HSE06@PBE run on cadmium mercury zinc sulfide Cd₄HgZnS₆ (#8), P = 4 GPa finished: theoretical band gap = 1.83 eV
DFT (PBE) run on SnWO5 (Pmma) finished: theoretical band gap = 0.00 eV
DFT (LDA) run on SbB₃N₄ (#44) finished: theoretical band gap = 0.00 eV
PBE0@PBE run on Ge₇S₂Se₅ (#12) (remark: doubtful: the step to a band edge, which was taken from another method's bands, may not hold here) finished: theoretical band gap = 0.00 eV
WC run on Hf2MoWSi8 (C222), on the lattice of Ti2MoWSi8 finished: theoretical band gap = 0.00 eV
LAK run on TiTa2W3 (P2/m) finished: theoretical band gap = 0.00 eV
WC run on Pb₂Hg₂SeTe₃ (#6) finished: theoretical band gap = 0.17 eV
optB88-vdW run on WTiS₂Se₂ (#8) finished: theoretical band gap = 0.00 eV
DFT (PBEsol) run on LaBi5Al2O12 (Cm) finished: theoretical band gap = 2.47 eV
DFT (PBE) run on Ti-Co-Ga compound TiCo₂Ga (#123) finished: theoretical band gap = 0.00 eV
GW (G0W0 from PBE) run on LiOH (P4/nmm), +2% biaxial strain in the (001) plane, other dimensions held finished: theoretical band gap = 7.35 eV
hybrid DFT (HSE06) run on PSbO4 (Cmmm) finished: theoretical band gap = 0.00 eV
HSE06@PBE run on ZnO (F-43m), -1% biaxial strain in the (111) plane finished: theoretical band gap = 2.36 eV; vs observed: unstrained ZnO (zinc blende, F-43m): band gap 3.27 eV
GW (G0W0 from PBE) run on TiSi2O6 (C222), -2.4% uniaxial strain along [010] finished: theoretical band gap = 7.10 eV
DFT (PBE) run on Mg-Au-Zn compound MgAuZn₂ (#225) finished: theoretical band gap = 0.00 eV
DFT (LDA) run on wurtzite BN, [1-100] axis strained uniaxially by -1.2% finished: theoretical band gap = 4.92 eV; vs observed: unstrained BN (phase not stated): band gap 6.0 eV
DFT (PBEsol) run on orthorhombic Ca₂Si, [010] axis strained uniaxially by -1% finished: theoretical band gap = 0.21 eV; vs observed: unstrained Ca2Si (Pnma): band gap 0.9 eV (298 K, from conductivity slope or optical absorption edge, not stated which)
DFT (LDA) run on cobalt nickel germanide Co₃Ni₄Ge₄ (#156) finished: theoretical band gap = 0.00 eV
GLLB-SC run on indium aluminum arsenide InAl₃As₄ (#215), [001] axis strained uniaxially by +0.75% finished: theoretical band gap = 2.10 eV
GW (G0W0 from PBEsol) run on KScSTe (R3m) finished: theoretical band gap = 1.89 eV
DFT (PBEsol) run on copper gallium scandium oxide Cu₂GaScO₄ (#164), applied [11-20]–[0001] shear of +5.4% finished: theoretical band gap = 1.04 eV
HSE06@PBE run on W₃MoSe₄Te₄ (#156) finished: theoretical band gap = 0.73 eV
GW (G0W0 from PBEsol) run on NbS2Cl2 (C2/m), -3.6% uniaxial strain along [001] finished: theoretical band gap = 2.28 eV; vs observed: unstrained NbS2Cl2 (C2/m): band gap 1.89 eV (single crystal, 298 K, indirect, optical absorption)
PBEsol0 run on Sc₂Ge₂Te₅ (#164), [1-100] axis strained uniaxially by -1% finished: theoretical band gap = 1.58 eV
revPBE+D3(BJ) run on Hg2SeS (P-4m2) finished: theoretical band gap = 0.00 eV
DFT (PBE) run on cadmium zinc telluride CdZnTe₂ (#160) finished: theoretical band gap = 0.62 eV
DFT (PBE) run on indium gallium aluminum oxide In₂GaAlO₆ (#187), (11-20) biaxial strain, ε = -1.5% finished: theoretical band gap = 1.71 eV
r2SCAN+D3(BJ) run on Zr₂Se₃Te (#8), +1% (100) biaxial strain, out-of-plane dimension fixed finished: theoretical band gap = 0.22 eV
hybrid DFT (HSE06) run on lead hafnium titanium oxide Pb₃HfTi₂O₉ (#123) (remark: doubtful: the step to a band edge, which was taken from another method's bands, may not hold here) finished: theoretical band gap = 2.99 eV
DFT (PBEsol) run on hafnium vanadium niobium nitride HfVNb₂N₄ (#25) finished: theoretical band gap = 0.00 eV
DFT (PBE) run on TaNb3C4 (P-6m2) finished: theoretical band gap = 0.00 eV
GW (G0W0 from PBE) run on Ga₂PAs (#115) finished: theoretical band gap = 1.81 eV; vs observed: GaP0.5As0.5 (alloy, F-43m): band gap 2.05 eV